First-principles data

According to LDA, the polar Pca2₁ phase of Hf0.5Zr0.5O2 with 6.25 cat.% La and 6.25 cat.% Ta (fully relaxed Hf14Zr14La2Ta2O64 supercell, one special quasi-random structure) (remark: not checked against measurements) has a direction-averaged optical permittivity of 5.38.
According to LDA, Y,H-codoped monoclinic Hf0.5Zr0.5O2 (P21/c) with Y on 3.12% of cation sites and H on 1.56% of anion sites (fully relaxed Zr16Hf15YO63H supercell, one special quasi-random structure) (remark: not checked against measurements) has a direction-averaged optical permittivity of 5.12.
According to r2SCAN+rVV10, tetragonal (P42/nmc) ZrO2 with Ca on 3.12% of the cation sites and compensating vacancies on 1.56% of the O sites (clamped to the polar phase's (111) plane at +1% biaxial strain, in its own lowest orientation, one quasi-random Zr31CaO63 cell) (remark: not checked against measurements) has a direction-averaged optical permittivity of 5.02.
According to r2SCAN+rVV10, tetragonal P42/nmc Hf0.5Zr0.5O2 with Sc substituting 6.25% of the cation sites and charge-compensating vacancies on 1.56% of the O sites (polar-phase (111) in-plane lattice, ε_∥ = -1%, this phase in its lowest-energy epitaxial orientation, single quasirandom Hf15Zr15Sc2O63 supercell) (remark: not checked against measurements) has a direction-averaged optical permittivity of 4.89.
At the HSE06 level, N-doped tetragonal (P42/nmc) HfO2 with N on 9.38% of anion sites and charge-compensating O vacancies on 4.69% of O sites (unstrained Hf32O55N6 supercell) (remark: not checked against measurements; the tetragonal cell is distorted, and is tetragonal only on average; the cell is held, and may deform if free) shows a direction-averaged optical permittivity of 4.68.
According to LDA, (La, Nb) co-doped monoclinic HfO2 (P21/c) with 12.5% La and 12.5% Nb on the cation sites (fully relaxed Hf24La4Nb4O64 supercell, one special quasi-random structure) (remark: not checked against measurements) has a direction-averaged optical permittivity of 5.28.
At the LDA level, the P21/c monoclinic phase of Hf0.5Zr0.5O2 with Ba dopants at 9.38% of cation sites and charge-neutralizing O vacancies at 4.69% of sites (fully relaxed Zr15Hf14Ba3O61 supercell, one special quasi-random structure) (remark: not checked against measurements) shows a direction-averaged optical permittivity of 5.06.
At the LDA level, monoclinic (P21/c) Hf0.5Zr0.5O2 with S on 6.25% of the anion sites (fully relaxed Hf16Zr16O60S4 supercell, one special quasi-random structure) (remark: not checked against measurements) shows a direction-averaged optical permittivity of 5.72.